- CuTlSe2 [I-42d]: DFT (LDA) lowest optical phonon frequency at Γ (imaginary shown as negative) 41.11 cm⁻¹
- ordered CsMg0.5Zn0.5As0.75P0.25 [Fmm2]: DFT (PBEsol) elastic-constant Debye temperature T_D 198.5 K